DFT results

| crystal | space group | theory | result |
|---|---|---|---|
| TiPd2Zn | Pmmn | r²SCAN | modulus of the palladium nuclear quadrupole coupling e²Qq/h 39.7 MHz; max. NQR freq. (Pd) 11.5 MHz; Zn-site Vzz 1.74 ×10²¹ V/m²; EFG asymmetry parameter η at the Zn site 0.14; modulus of the zinc nuclear quadrupole coupling e²Qq/h 5.13 MHz; max. NQR freq. (Zn) 1.53 MHz |
| tetragonal TiMoAl6 | P4/mmm, No. 123 | r²SCAN | modulus of the molybdenum nuclear quadrupole coupling e²Qq/h 7.65 MHz; max. NQR freq. (Mo) 2.29 MHz |
| HfAu6Zn | C2/m | r²SCAN | modulus of the zinc nuclear quadrupole coupling e²Qq/h 7.94 MHz; max. NQR freq. (Zn) 2.28 MHz |
| orthorhombic DyPd2Ge | Pnma, No. 62 | r²SCAN | modulus of the germanium nuclear quadrupole coupling e²Qq/h 24.9 MHz; max. NQR freq. (Ge) 3.98 MHz |
| orthorhombic CsMnUS3 | Cmcm, No. 63 | r²SCAN+rVV10 | modulus of the manganese nuclear quadrupole coupling e²Qq/h 40.6 MHz; max. NQR freq. (Mn) 12.1 MHz |
| orthorhombic Mn2Co3Zn | Cmmm, No. 65 | r²SCAN | modulus of the zinc nuclear quadrupole coupling e²Qq/h 6.69 MHz; max. NQR freq. (Zn) 2.00 MHz |
| NaCaScF6 | P42nm | r²SCAN | modulus of the calcium nuclear quadrupole coupling e²Qq/h 2.08 MHz; max. NQR freq. (Ca) 0.445 MHz; Sc-site Vzz 2.04 ×10²¹ V/m²; EFG asymmetry parameter η at the Sc site 0.79; modulus of the scandium nuclear quadrupole coupling e²Qq/h 10.8 MHz; max. NQR freq. (Sc) 2.16 MHz |
| SrMgPt2Ge2 | P-3m1 | r²SCAN | modulus of the magnesium nuclear quadrupole coupling e²Qq/h 4.69 MHz; max. NQR freq. (Mg) 1.41 MHz; Ge-site Vzz 10.3 ×10²¹ V/m²; EFG asymmetry parameter η at the Ge site 0.00; modulus of the germanium nuclear quadrupole coupling e²Qq/h 49.0 MHz; max. NQR freq. (Ge) 8.17 MHz |
| trigonal Sr2IrGa6 | P-3m1, No. 164 | r²SCAN | modulus of the gallium nuclear quadrupole coupling e²Qq/h 37.4 MHz; max. NQR freq. (Ga) 18.7 MHz |
| tetragonal Ir2HfAl | P4/mmm, No. 123 | r²SCAN | modulus of the aluminum nuclear quadrupole coupling e²Qq/h 3.58 MHz; max. NQR freq. (Al) 1.07 MHz |
| rhombohedral ordered Sr0.5Ca0.5Te | R-3m, No. 166 | r²SCAN+rVV10 | modulus of the calcium nuclear quadrupole coupling e²Qq/h 0.153 MHz; max. NQR freq. (Ca) 0.033 MHz; Te-site Vzz -0.128 ×10²¹ V/m²; EFG asymmetry parameter η at the Te site 0.00 |
| rhombohedral Sc4CoPd2Ag | R-3m, No. 166 | r²SCAN | modulus of the palladium nuclear quadrupole coupling e²Qq/h 6.14 MHz; max. NQR freq. (Pd) 1.84 MHz; Ag-site Vzz -1.87 ×10²¹ V/m²; EFG asymmetry parameter η at the Ag site 0.00 |
| tetragonal Rb2EuCl4 | I4/mmm, No. 139 | r²SCAN+rVV10 | modulus of the europium nuclear quadrupole coupling e²Qq/h 58.5 MHz; max. NQR freq. (Eu) 17.5 MHz |
| orthorhombic ZnNiTiO(PO4)2 | Pnma, No. 62 | r²SCAN+U | modulus of the nickel nuclear quadrupole coupling e²Qq/h 11.8 MHz; max. NQR freq. (Ni) 6.46 MHz; Ti-site Vzz -2.11 ×10²¹ V/m²; EFG asymmetry parameter η at the Ti site 0.20; modulus of the titanium nuclear quadrupole coupling e²Qq/h 12.6 MHz; max. NQR freq. (Ti) 2.69 MHz |
| orthorhombic TiNbSi | Pnma, No. 62 | r²SCAN | modulus of the niobium nuclear quadrupole coupling e²Qq/h 15.9 MHz; max. NQR freq. (Nb) 2.56 MHz; Si-site Vzz -2.71 ×10²¹ V/m²; EFG asymmetry parameter η at the Si site 0.06 |
| rhombohedral BaCuZn2 | R3m, No. 160 | r²SCAN | modulus of the copper nuclear quadrupole coupling e²Qq/h 31.6 MHz; max. NQR freq. (Cu) 15.8 MHz |
| La3RuBr3 | I4132 | r²SCAN+rVV10 | modulus of the ruthenium nuclear quadrupole coupling e²Qq/h 77.8 MHz; max. NQR freq. (Ru) 23.3 MHz; Br-site Vzz 4.03 ×10²¹ V/m²; EFG asymmetry parameter η at the Br site 0.38; modulus of the bromine nuclear quadrupole coupling e²Qq/h 30.1 MHz; max. NQR freq. (Br) 15.4 MHz |
| Nb6NiCu | I4/mmm | r²SCAN | modulus of the copper nuclear quadrupole coupling e²Qq/h 7.24 MHz; max. NQR freq. (Cu) 3.62 MHz |
| trigonal Ca2MgGa6 | P-3m1, No. 164 | r²SCAN | modulus of the magnesium nuclear quadrupole coupling e²Qq/h 1.39 MHz; max. NQR freq. (Mg) 0.416 MHz; Ga-site Vzz -4.39 ×10²¹ V/m²; EFG asymmetry parameter η at the Ga site 0.60; modulus of the gallium nuclear quadrupole coupling e²Qq/h 18.1 MHz; max. NQR freq. (Ga) 9.59 MHz |
| hexagonal Ba3CoN3 | P6_3/m, No. 176 | r²SCAN | modulus of the cobalt nuclear quadrupole coupling e²Qq/h 71.1 MHz; max. NQR freq. (Co) 15.2 MHz; N-site Vzz -1.26 ×10²¹ V/m²; EFG asymmetry parameter η at the N site 0.73; modulus of the nitrogen nuclear quadrupole coupling e²Qq/h 0.620 MHz; max. NQR freq. (N) 0.578 MHz |
| Sc6Ge2Se3S | C2/m | r²SCAN | modulus of the sulfur nuclear quadrupole coupling e²Qq/h 1.21 MHz; max. NQR freq. (S) 0.630 MHz |
| triclinic KScSn2Cl8 | P-1, No. 2 | r²SCAN+rVV10 | modulus of the scandium nuclear quadrupole coupling e²Qq/h 12.3 MHz; max. NQR freq. (Sc) 2.51 MHz; Sn-site Vzz -14.3 ×10²¹ V/m²; EFG asymmetry parameter η at the Sn site 0.33 |
| monoclinic CuZnCoF6 | C2/c, No. 15 | r²SCAN+U | modulus of the zinc nuclear quadrupole coupling e²Qq/h 17.6 MHz; max. NQR freq. (Zn) 5.18 MHz; Co-site Vzz 9.66 ×10²¹ V/m²; EFG asymmetry parameter η at the Co site 0.23; modulus of the cobalt nuclear quadrupole coupling e²Qq/h 98.1 MHz; max. NQR freq. (Co) 20.9 MHz |
| VTe4Br | C2/c | r²SCAN+rVV10 | modulus of the bromine nuclear quadrupole coupling e²Qq/h 137 MHz; max. NQR freq. (Br) 68.4 MHz |
| monoclinic Na2GdIO6 | P2_1/c, No. 14 | r²SCAN | modulus of the gadolinium nuclear quadrupole coupling e²Qq/h 139 MHz; max. NQR freq. (Gd) 79.4 MHz; I-site Vzz -0.51 ×10²¹ V/m²; EFG asymmetry parameter η at the I site 0.84; modulus of the iodine nuclear quadrupole coupling e²Qq/h 8.50 MHz; max. NQR freq. (I) 2.31 MHz |
| hexagonal Ca2Os2I | P6_3/mmc, No. 194 | r²SCAN+rVV10 | modulus of the iodine nuclear quadrupole coupling e²Qq/h 131 MHz; max. NQR freq. (I) 39.4 MHz |
| VRuP | P-62m | r²SCAN | modulus of the ruthenium nuclear quadrupole coupling e²Qq/h 28.5 MHz; max. NQR freq. (Ru) 7.86 MHz |
| KVTeO6 | P-31c | r²SCAN | modulus of the oxygen nuclear quadrupole coupling e²Qq/h 4.99 MHz; max. NQR freq. (O) 1.47 MHz |
| BaCu(CO3)F2 | P63/m | r²SCAN+U | modulus of the oxygen nuclear quadrupole coupling e²Qq/h 7.17 MHz; max. NQR freq. (O) 2.03 MHz; F-site Vzz 8.09 ×10²¹ V/m²; EFG asymmetry parameter η at the F site 0.00 |
| tetragonal ScNb4C4 | I4/m, No. 87 | r²SCAN | modulus of the niobium nuclear quadrupole coupling e²Qq/h 45.4 MHz; max. NQR freq. (Nb) 7.57 MHz; C-site Vzz -0.82 ×10²¹ V/m²; EFG asymmetry parameter η at the C site 0.15 |
| monoclinic Sr3In2Al2 | C2/m, No. 12 | r²SCAN | modulus of the aluminum nuclear quadrupole coupling e²Qq/h 6.36 MHz; max. NQR freq. (Al) 1.82 MHz |
| Ba2NbOS3 | Immm | r²SCAN | modulus of the niobium nuclear quadrupole coupling e²Qq/h 55.7 MHz; max. NQR freq. (Nb) 9.24 MHz; O-site Vzz -0.51 ×10²¹ V/m²; EFG asymmetry parameter η at the O site 0.85; modulus of the oxygen nuclear quadrupole coupling e²Qq/h 0.319 MHz; max. NQR freq. (O) 0.086 MHz |